Within r2SCAN+rVV10, Pm2MgSe4 (space group Fd-3m) is found to have a formation enthalpy of -1.94 eV per atom. 1T-titanium diselenide (space group P-3m1) was studied in r2SCAN+rVV10, where its Wulff shape elongation equals 1, its flatness of the equilibrium crystal shape equals 3.14, its Wulff area fraction of the main facet family equals 58 %, its Wulff-averaged surface energy equals 0.37 J/m^2, its formation energy of a 5 nm nanoparticle equals -1.223 eV per atom and its sphericity of the equilibrium crystal shape equals 0.75.